DFT results

B3 In1 O6 [C2, No. 5] was studied in r2SCAN for the defects, against the other code's G0W0 band edges, where its p-type pinning energy E_pin(p) − E_VBM(G₀W₀) equals 1.85 eV and its E_CBM(G0W0) − E_F at the n-type doping limit equals -0.03 eV.

Ti4WIr3 [I4/mmm] was studied in r²SCAN, where its net spin moment equals 0.0 μB per atom.

A H interstitial defect in Al2 Ca3 P4 [C2/c, No. 15] was studied in r2SCAN+rVV10, against HSE06's band edges, where its deepest defect level measured from the nearest band edge equals 0.78 eV, its donor ionization energy equals 1.12 eV, its E_A − E_V equals 0.78 eV and its H⁺ interstitial formation energy at the valence band edge equals 0.61 eV.

a (101)-oriented Cu1 Pd1 Sr1 surface [Imma, No. 74] (another cut) was studied in r²SCAN, where its surface energy σ equals 0.8 J/m2.

The (101) surface of Pb4Zr3TiO12 [I4mm] was studied in r²SCAN, where its surface energy σ equals 1.0 J/m2.

Within r²SCAN, Ba24 O36 Sr11 V1 [P1, No. 1] (remark: the magnetic order is undecided) is found to have a maximum local magnetic moment of 1.98 μB, a magnetic polarization J of 0.02 T and a lowest energy among non-FM spin configurations, referenced to FM of -1 meV per magnetic atom.

As1 C2 Sc4 [R3̄m, No. 166] was studied in r²SCAN, where its D_calc equals 3.87 g/cc, its formation energy with respect to competing phases equals 131 meV per atom, its E_coh equals 5.70 eV per atom and its electronic DOS g(E_F) equals 0.27 per eV per atom.

Within r2SCAN+rVV10, Ir1 P3 Si3 [P1, No. 1] is found to have a bulk modulus K of 149 GPa.

Ga3SiCN3 [Pm] was studied in G0W0@r2SCAN (with r2SCAN's spin-orbit coupling added), where its theoretical G0W0+SOC direct band gap equals 4.11 eV and its theoretical E_g,dir − E_g (G0W0+SOC) equals 0.00 eV.

Within r2SCAN+U, a (110)-oriented pyrochlore Lu₂V₂O₇ surface is found to have a surface energy σ of 1.3 J/m2.

Within r2SCAN+U, Ni1 O8 W2 Zn1 [P2/c, No. 13] (remark: the magnetic order is undecided) is found to have a net spin moment of 0.2 μB per atom.

Within r²SCAN, Fe1 Hf6 Pb2 [P6̄2m, No. 189] is found to have an E_form of -0.2 eV per atom.

Within r²SCAN, Ce1 Li1 O2 [P2₁/c, No. 14] is found to have a shear modulus G of 54 GPa and a tensile modulus of 140 GPa.

Li2 O3 Pd1 [C2/m, No. 12] was studied in r²SCAN, where its net spin moment equals 0.0 μB per atom.

Within r2SCAN+rVV10, Ca2AlNbO6 [Fm-3m] is found to have an average volume per atom of 11 Å³ per atom.

Within r2SCAN+rVV10, Cu2 Ge1 S1 Te2 [Cc, No. 9] is found to have a bulk modulus K of 63 GPa.

Within r²SCAN, La31 Sc1 [Pm3̄m, No. 221] is found to have a shear modulus G of 16 GPa and a tensile modulus of 37 GPa.

Sb1 Sc4 Te3 [P6₃/mmc, No. 194] was studied in r2SCAN+rVV10, where its average surface energy of the equilibrium crystal shape equals 0.906 J/m2, its Wulff area fraction of the main facet family equals 42 %, its particle flatness (Wulff model) equals 1, its equilibrium crystal shape (ECS) elongation equals 1.19, its sphericity of the Wulff shape equals 0.94 and its nanoparticle formation energy (size 5 nm) equals -1.144 eV per atom.

Within HSE06, as a correction to r2SCAN+rVV10, a (010)-oriented Br2 F1 Sn1 Tl1 surface [Imm2, No. 44] is found to have a HSE06 depth of the valence band maximum below the vacuum level of 6.90 eV and a HSE06 electron affinity of the most stable surface of 3.30 eV.

a (131)-oriented N6 Sc1 Ti5 surface [C2/m, No. 12] was studied in r²SCAN, where its surface energy σ equals 1.5 J/m2.

Bi1 O5 Sr1 V1 [P1̄, No. 2] was studied in r2SCAN+rVV10, where its net spin moment equals 0.0 μB per atom.

B2 C2 Y1 [P4/mbm, No. 127] was studied in GGA-PBEsol, where its average volume per atom equals 10 Å³ per atom.

Within r2SCAN+rVV10, HgGeTe [Imm2] is found to have a D_calc of 7.27 g/cc, a formation energy with respect to competing phases of 90 meV per atom, an E_coh of 2.45 eV per atom and an electronic DOS g(E_F) of 0.01 per eV per atom.

C on P's site in Na3Ca3AlP4 [P63mc] was studied in r2SCAN, against HSE06's band edges, where its donor ionization energy equals 1.66 eV, its E_A − E_V equals 0.83 eV and its deepest defect level measured from the nearest band edge equals 0.83 eV.